First-principles data

| Crystal | Case | Theory | Remark | Intrinsic-atomic-orbital (IAO) charge of Si (ground state) [e] |
|---|---|---|---|---|
| SiO2 on strained Si0.75Ge0.25(110) lattice-matched in plane to Si | Si atom (bonded to 3 Si at 2.32 to 2.33 Å; 0.0 Å from the defect's centre; 0.8 Å into the Si0.75Ge0.25 from the interface) at a Si dangling bond (backed by three Si, a centre of the Pb family) (charge 0; spin moment 1 μB; 0.8 Å into the Si0.75Ge0.25 from the interface) in a stack | hybrid DFT (HSE06) | one small model of the interface | -0.09 |
| SiO2 on (110) silicon | Si atom (bonded to 2 O at 1.61 to 1.62 Å, 1 S at 2.11 Å and 1 Si at 2.33 Å; bonded to the added S; 1.3 Å into the amorphous SiO2 from the interface) at a Si dangling bond (backed by two O and one Si) with added SH (charge 0; 2.1 Å into the amorphous SiO2 from the interface) in a stack | hybrid DFT (HSE06) | one small model of the interface | 1.23 |
| nitrided SiO2/4H-SiC (polar faces) | Si atom (bonded to 3 O at 1.59 to 1.65 Å and 1 N at 1.72 Å; 3.5 Å from the defect's centre; 1.7 Å into the amorphous SiO2 from the interface at the Si face (0001) of 4H-SiC) at interstitial H (charge +1; 1.4 Å into the amorphous SiO2 from the interface at the Si face (0001) of 4H-SiC) in a stack | hybrid DFT (HSE06) | one small model of the interface | 1.72 |
| amorphous SiO2 on amorphous InGaZnO4 (model 2) | Si atom (bonded to 4 O at 1.58 to 1.77 Å; 3.1 Å from the defect's centre; 5.5 Å into the amorphous SiO2 from the interface) at an O vacancy with added H (charge +3; 4.6 Å into the amorphous SiO2 from the interface) in a stack | hybrid DFT (HSE06) | one small model of the interface; includes a wider rearrangement of the stack; atoms move off their sites; the passivant doesn't stay bonded at the defect | 1.87 |
| Si3N4 on the polar planes of Al0.25Ga0.75N | Si atom (bonded to 3 N at 1.76 to 1.86 Å and 1 Si at 2.48 Å; 1.8 Å from the defect's centre; 4.7 Å into the amorphous Si3N4 from the interface at the metal face (0001) of Al0.25Ga0.75N) at an N vacancy (charge -1; 5.3 Å into the amorphous Si3N4 from the interface at the N face (000-1) of Al0.25Ga0.75N) in a stack | hybrid DFT (HSE06) | one small model of the interface | 0.86 |
| HfO2/SiO2 on Si(110) | Si atom (bonded to 4 O at 1.62 to 1.63 Å; 4.4 Å from the defect's centre; 1.1 Å into the amorphous SiO2 from the Si/SiO2 interface at the channel's lower face) at interstitial H (charge -1; 0.6 Å into the amorphous SiO2 from the SiO2/HfO2 interface nearest the channel's lower face) in a stack | hybrid DFT (HSE06) | one small model of the interface | 1.80 |
| all-amorphous Al2O3-on-SiO2 stack | Si atom (bonded to 3 O at 1.61 to 1.72 Å; 1.4 Å from the defect's centre; 6.5 Å into the amorphous SiO2 from the other interface) at an O vacancy (charge 0; 5.9 Å into the amorphous SiO2 from the interface) in a stack | hybrid DFT (HSE06) | one small model of the interface | 1.37 |
| SiO2/Si3N4 | Si atom (bonded to 4 N at 1.64 to 1.84 Å; 1.6 Å from the defect's centre; 3.9 Å into the amorphous Si3N4 from the interface) at an N dangling bond (backed by two Si) (charge -1; 4.4 Å into the amorphous Si3N4 from the interface) in a stack | hybrid DFT (HSE06) | one small model of the interface | 1.46 |
| fully strained Si0.5Ge0.5 on Si(001) | Si atom (bonded to 3 Si at 2.33 to 2.35 Å and 1 Ge at 2.39 Å; 3.2 Å from the defect's centre; 6.3 Å into the Si0.5Ge0.5 from the interface) at interstitial H (charge +1; 8.3 Å into the Si0.5Ge0.5 from the interface) in a stack | hybrid DFT (HSE06) | one small model of the interface | 0.01 |
| Si3N4 on Si(001) | Si atom (bonded to 1 N at 1.63 Å, 1 H at 1.83 Å and 2 Si at 2.41 to 2.48 Å; bonded to the added H; 0.6 Å into the Si from the interface) at interstitial H (charge +1; 2.2 Å into the Si from the interface) in a stack | hybrid DFT (HSE06) | one small model of the interface | 0.62 |
| amorphous SiO2/monolayer MoS2 stack | Si atom (bonded to 3 O at 1.65 to 1.66 Å and 1 Si at 2.42 Å; 1.4 Å from the defect's centre; 3.3 Å into the amorphous SiO2 from the interface) at an O vacancy (charge 0; 2.7 Å into the amorphous SiO2 from the interface) in a stack | HSE06 on HSE06+D3(BJ) geometries | one small model of the interface | 1.33 |